First-principles data

1. rock-salt MgO, vacancy on the O sublattice (V_O), total magnetic moment 0 μB for q = +2 and 1 μB for q = +1: r²SCAN (remark: such values missed their lab check) emission bandwidth at 0 K for electron capture by a center of charge +2 0.69 eV
2. zinc-blende GaP, Rh substitutional on Ga (Rh_Ga), total magnetic moment 0 μB for q = +2 and 1 μB for q = +1: HSE (remark: such values missed their lab check) emission bandwidth at 0 K for electron capture by a center of charge +2 0.16 eV
3. cubic Y2O3, Sb substitutional on Y (Sb_Y), 6-coordinate Y site, mean Y–O bond length 2.28 Å, spin-only moments 1 μB (charge -3) and 0 μB (charge -4): r²SCAN (remark: it has rearranged away from the named sites; one charge is never the lowest (negative U); the same atoms are lower as another defect; the host also self-traps holes; such values missed their lab check) emission FWHM at 0 K for hole capture in charge state -4 0.45 eV
4. HfSiO4 [I41/amd], Bi on Hf's site, net spin 0 μB at charge +1 and 1 μB at charge 0: HSE (remark: such values missed their lab check) emission bandwidth at 0 K for electron capture by a center of charge +1 0.65 eV, emission FWHM at 0 K for hole capture in charge state 0 0.57 eV
5. diamond cubic Si, In-Pt pair (In_Si–Pt_Si), total magnetic moment 1 μB for q = 0 and 0 μB for q = -1: HSE (remark: such values missed their lab check) emission bandwidth at 0 K for electron capture by a center of charge 0 0.11 eV, emission FWHM at 0 K for hole capture in charge state -1 0.09 eV
6. 4H-SiC [P63mc, no. 186], Sc-Sc pair (Sc_Si–Sc_Si), kk configuration on Si sites, total magnetic moment 0 μ_B for q = 0 and 1 μ_B for q = -1, metastable configuration for q = -1: HISS (remark: the spin is unsure; may be a broken-symmetry spin state; such values missed their lab check) emission bandwidth at 0 K for electron capture by a center of charge 0 0.44 eV
7. rutile TiO2 [P42/mnm, no. 136], Pd substitutional on Ti (Pd_Ti), total magnetic moment 1 μB for q = -1 and 2 μB for q = -2: HSE (remark: a lower electronic state was found; depends on the cell's size; the host also self-traps holes; such values missed their lab check) emission FWHM at 0 K for hole capture in charge state -2 0.56 eV
8. rutile GeO2, Tc substitutional on Ge (Tc_Ge), total magnetic moment 2 μB for q = +1 and 3 μB for q = 0: HISS (remark: such values missed their lab check) emission bandwidth at 0 K for electron capture by a center of charge +1 0.66 eV
9. ordered Hf0.5Zr0.5O2 [Pc, no. 7], Ta substitutional on Hf (Ta_Hf), total magnetic moment 1 μB for q = -2 and 0 μB for q = -3: HISS (remark: one charge is never the lowest (negative U); a lower electronic state was found; the host also self-traps holes; such values missed their lab check) emission FWHM at 0 K for hole capture in charge state -3 0.39 eV
10. monoclinic Ga2O3, Ca-vacancy pair (Ca_Ga–V_Ga), first Ga site 4-coordinate by O, mean 1.84 Å, second Ga site 6-coordinate by O, mean 2.00 Å, spin-only moments 0 μB (charge -2) and 1 μB (charge -3), charge -2 in a higher-lying local minimum: DD-r²SCAN (remark: one charge is never the lowest (negative U); may be a broken-symmetry spin state; the pair isn't bound at some charges; an unsure charge correction; the host also self-traps holes; such values missed their lab check) emission FWHM at 0 K for hole capture in charge state -3 0.56 eV
11. zinc-blende ZnS [F-43m], S on Zn's site, net spin 1 μB at charge +1 and 0 μB at charge 0: DD-r²SCAN (remark: such values missed their lab check) emission bandwidth at 0 K for electron capture by a center of charge +1 0.18 eV
12. polar orthorhombic HfO2 [Pca21, no. 29], C substitutional on O (C_O), 4-coordinate O site, mean O–Hf bond length 2.18 Å, spin-only moments 1 μB (charge +3) and 0 μB (charge +2): HISS (remark: it has rearranged away from the named sites; such values missed their lab check) emission bandwidth at 0 K for electron capture by a center of charge +3 0.54 eV, emission FWHM at 0 K for hole capture in charge state +2 0.55 eV
13. β-Si3N4 [P63/m], Si on N's site next to interstitial H, on the N site with 3 Si neighbours at a mean 1.74 Å, net spin 1 μB at charge -1 and 0 μB at charge -2, in a metastable form at charge -2: DD-r²SCAN (remark: one charge is never the lowest (negative U); the pair isn't bound at some charges; such values missed their lab check) emission bandwidth at 0 K for electron capture by a center of charge -1 0.54 eV, emission FWHM at 0 K for hole capture in charge state -2 0.55 eV
14. wurtzite AlN [P63mc, no. 186], Ga-vacancy pair (Ga_Al–V_Al), total magnetic moment 3 μB for q = 0 and 2 μB for q = -1: r²SCAN (remark: such values missed their lab check) emission bandwidth at 0 K for electron capture by a center of charge 0 0.41 eV, emission FWHM at 0 K for hole capture in charge state -1 0.47 eV
15. cubic GaAs, Si-vacancy pair (Si_As–V_As), total magnetic moment 0 μB for q = 0 and 1 μB for q = -1: r²SCAN (remark: one charge is never the lowest (negative U); such values missed their lab check) emission FWHM at 0 K for hole capture in charge state -1 0.12 eV
16. C [Fd-3m, no. 227], C self-interstitial (C_i), total magnetic moment 0 μB for q = 0 and 1 μB for q = -1: HISS (remark: the spin is unsure; may be a broken-symmetry spin state; such values missed their lab check) emission bandwidth at 0 K for electron capture by a center of charge 0 0.18 eV, emission FWHM at 0 K for hole capture in charge state -1 0.19 eV
17. BN [F-43m, no. 216], vanadium substitutional on B, total magnetic moment 1 μB for q = +1 and 2 μB for q = 0: HSE (remark: such values missed their lab check) emission bandwidth at 0 K for electron capture by a center of charge +1 0.61 eV, emission FWHM at 0 K for hole capture in charge state 0 0.58 eV
18. A-type La2O3, Sn substitutional on La (Sn_La), total magnetic moment 1 μB for q = 0 and 0 μB for q = -1: HISS (remark: one charge is never the lowest (negative U); the host also self-traps holes; such values missed their lab check) emission FWHM at 0 K for hole capture in charge state -1 0.53 eV
19. alpha-Al2O3 [R-3c], C on Al's site, net spin 1 μB at charge -2 and 2 μB at charge -3: DD-r²SCAN (remark: one charge is never the lowest (negative U); the spin is unsure; such values missed their lab check) emission bandwidth at 0 K for electron capture by a center of charge -2 0.67 eV, emission FWHM at 0 K for hole capture in charge state -3 0.75 eV
20. diamond-cubic Ge [Fd-3m], C on Ge's site next to P on Ge's site, net spin 1 μB at charge 0 and 0 μB at charge -1: HISS (remark: the pair isn't bound at some charges; such values missed their lab check) emission FWHM at 0 K for hole capture in charge state -1 0.15 eV
21. monoclinic ZrO2 [P21/c, no. 14], Ti substitutional on Zr (Ti_Zr), total magnetic moment 0 μB for q = 0 and 1 μB for q = -1: DD-r²SCAN (remark: such values missed their lab check) emission bandwidth at 0 K for electron capture by a center of charge 0 0.62 eV
22. zinc-blende CdTe [F-43m, no. 216], Zr substitutional on Cd (Zr_Cd), total magnetic moment 0 μB for q = +2 and 1 μB for q = +1: HSE (remark: such values missed their lab check) emission bandwidth at 0 K for electron capture by a center of charge +2 0.14 eV, emission FWHM at 0 K for hole capture in charge state +1 0.14 eV
23. InGaZnO4 [P2/m], Hf on In's site next to W on In's site, with its cations ordered, on the In site with 6 O neighbours at a mean 2.19 Å and the In site with 6 O neighbours at a mean 2.19 Å, net spin 1 μB at charge +3 and 2 μB at charge +2, in a metastable form at charge +3: HSE (remark: the pair isn't bound at some charges; such values missed their lab check) emission FWHM at 0 K for hole capture in charge state +2 0.46 eV
24. rutile SnO2, S substitutional on O (S_O), total magnetic moment 1 μB for q = +5 and 0 μB for q = +4: HSE (remark: one charge is never the lowest (negative U); the same atoms are lower as another defect; it has rearranged away from the named sites; an unsure charge correction; such values missed their lab check) emission bandwidth at 0 K for electron capture by a center of charge +5 0.43 eV